compound & symmetry & functional & remark & result \\
\hline
Ba4La3F17 & P1 & DFT (r2SCAN) & - & convex hull distance ΔE_hull 0.0 meV per atom; cohesive energy 5.81 eV per atom; volumetric mass density 5.45 g cm⁻³ \\
ZrCo4Zn8 & I4/mmm & DFT (r2SCAN) & - & ωp 3.50 eV; Fermi velocity vF (rms) 3.57 ×10⁵ m/s; product of resistivity and mean free path 16.2 ×10⁻¹⁶ Ω m²; smallest intraband plasma frequency 2.82 eV; maximum plasma frequency 3.79 eV; figure of merit ρλ along the optimal transport axis 13.6 ×10⁻¹⁶ Ω m² \\
BaAgGa2Al & I-4m2 & DFT (r2SCAN) & - & ωp 4.76 eV; Fermi velocity vF (rms) 7.34 ×10⁵ m/s; product of resistivity and mean free path 16.4 ×10⁻¹⁶ Ω m²; smallest intraband plasma frequency 4.70 eV; maximum plasma frequency 4.88 eV; figure of merit ρλ along the optimal transport axis 15.7 ×10⁻¹⁶ Ω m² \\
Y6Cu5 & Immm & DFT (r2SCAN) & - & colour parameter L* 73; a* coordinate in CIELAB color space 4; b* coordinate in CIELAB colour space 9; metric chroma C*ab 10 \\
Sr3Cu4As4 & P-3m1 & DFT (r2SCAN) & - & N_4d(EF) of Sr in states/(eV·Sr atom) 0.21; N_3d(EF) of Cu in states/(eV·Cu atom) 0.28; N_4s(EF) of As in states/(eV·As atom) 0.016; N_4p(EF) of As in states/(eV·As atom) 0.64 \\
ZnGa3ON3 & P1 & DFT (r2SCAN) & - & formation energy per atom -0.85 eV per atom \\
La2PtAg & P21/m & DFT (r2SCAN) & - & ωp 3.71 eV; Fermi velocity vF (rms) 4.10 ×10⁵ m/s; product of resistivity and mean free path 15.8 ×10⁻¹⁶ Ω m²; smallest intraband plasma frequency 2.96 eV; maximum plasma frequency 4.29 eV; figure of merit ρλ along the optimal transport axis 12.0 ×10⁻¹⁶ Ω m² \\
Co4Zn5 & I4/mmm & DFT (r2SCAN) & - & distance between nearest cobalt atoms 2.50 Å; distance between nearest zinc atoms 2.54 Å; nearest-neighbour Co–Zn distance 2.55 Å \\
Mg2AlSi2 & P4/mbm & DFT (r2SCAN) & - & absorption cross section per particle volume (C_abs/V) for a small sphere immersed in water, 400 to 700 nm 6.7 μm²/μm³; absorption cross section per particle volume (C_abs/V) for a small sphere immersed in water, 700 to 1350 nm 6.6 μm²/μm³ \\
Ti3VPt12 & P4/mmm & DFT (r2SCAN) & - & V spin moment magnitude (with SOC) 1.82 μB; total ms (with SOC) 1.87 μB per formula unit \\
LaPd6In & P4/mmm & DFT (r2SCAN) & - & lanthanum electric field gradient (Vzz) -1.56 ×10²¹ V/m²; La quadrupolar asymmetry parameter ηQ 0.00; magnitude of CQ(La) 7.75 MHz; highest pure quadrupole resonance frequency of lanthanum 1.66 MHz; indium electric field gradient (Vzz) -2.18 ×10²¹ V/m²; In quadrupolar asymmetry parameter ηQ 0.00 \\
Tl2SrNpSe4 & P2/m & r²SCAN+rVV10 & - & magnetization M 0.00 Bohr magnetons per atom \\
AgSbSe3 & C2/m & r²SCAN+rVV10 & - & C46 -8.3 GPa \\
3R-CaGe2 & - & DFT (r2SCAN) & - & ωp 1.87 eV; Fermi velocity vF (rms) 4.57 ×10⁵ m/s; product of resistivity and mean free path 74.3 ×10⁻¹⁶ Ω m²; smallest intraband plasma frequency 1.62 eV; maximum plasma frequency 2.30 eV; figure of merit ρλ along the optimal transport axis 58.6 ×10⁻¹⁶ Ω m² \\
CaMgGa4 & P-6m2 & DFT (r2SCAN) & - & unscreened free-carrier plasma energy ħω_p 3.52 eV; smallest eigenvalue of the unscreened plasma frequency tensor 2.66 eV; lowest plasmon excitation energy 13.51 eV; αs (opaque sample) 39 %; visible light transmission (VLT) through a 10 nm film 7 %; width of the hyperbolic frequency range 0.12 eV \\
Ba2AuZn3Ga4 & P-4m2 & DFT (r2SCAN) & - & mean net atomic charge of Ba from Bader analysis 1.24 e; mean net atomic charge of Au from Bader analysis -0.97 e; mean net atomic charge of Zn from Bader analysis -0.23 e; mean net atomic charge of Ga from Bader analysis -0.21 e \\
Sr2RuNbO6 & I4/m & DFT (r2SCAN) & - & nearest-neighbour Nb–O distance 1.98 Å; nearest-neighbour Ru–O distance 2.01 Å; nearest-neighbour Sr–O distance 2.64 Å \\
Ba2MgFe2B2P4O18 & P1 & hybrid DFT (HSE06) & - & maximum absolute site-projected moment within Fe spheres 3.41 μB \\
Ca3Al2Sn2 & Immm & DFT (r2SCAN) & metallic, and in good metals electrons carry most of the heat & bulk/shear modulus ratio 1.47; speed of longitudinal sound waves 4.94 km s⁻¹; vt 2.95 km s⁻¹; average sound velocity 3.27 km s⁻¹; Debye temperature θD 320 K; lower limit of lattice thermal conductivity 0.65 W/m-K \\
SrInBi4 & Cmcm & r²SCAN+rVV10 & - & strontium electric field gradient (Vzz) -2.95 ×10²¹ V/m²; Sr quadrupolar asymmetry parameter ηQ 0.21; magnitude of CQ(Sr) 21.8 MHz; highest pure quadrupole resonance frequency of strontium 3.61 MHz; indium electric field gradient (Vzz) -9.42 ×10²¹ V/m²; In quadrupolar asymmetry parameter ηQ 0.69 \\
K3NbS4 & Pnma & r²SCAN+rVV10 & - & electron occupation of the 3p subshell per potassium atom 6.0; band center ε_3p − E_VBM of occupied K states -12.81 eV; electron occupation of the 4d subshell per niobium atom 3.9; electron occupation of the 3p subshell per sulfur atom 4.8; band center ε_3p − E_VBM of occupied S states -1.43 eV \\
Sm7VO4Se8 & Pbam & DFT (r2SCAN) & - & mean Bader atomic volume of samarium 17.4 Å^3; mean Bader atomic volume of vanadium 9.8 Å^3; mean Bader atomic volume of oxygen 12.7 Å^3; mean Bader atomic volume of selenium 32.3 Å^3 \\
Mn(C3H6O)2(SCN)2 & P-1 & r²SCAN+rVV10 & - & C11 45.0 GPa; C12 4.8 GPa; C13 7.3 GPa; C22 19.1 GPa; C23 8.9 GPa; C33 19.1 GPa \\
Y3Mg2Ir2PdZn & Amm2 & DFT (r2SCAN) & - & electron occupation of the 4d subshell per yttrium atom 2.2; centre of gravity of the occupied Y 4d states with respect to the Fermi energy -2.55 eV; electron occupation of the 5d subshell per iridium atom 8.3; centre of gravity of the occupied Ir 5d states with respect to the Fermi energy -2.45 eV; electron occupation of the 4d subshell per palladium atom 9.5; centre of gravity of the occupied Pd 4d states with respect to the Fermi energy -3.53 eV \\